Cs2CaMn2Te4 in C2/m, +2.4% biaxial strain in the (010) plane; GGA-PBEsol (remark: doubtful); hole mass (harmonic mean over directions): 0.528 m_e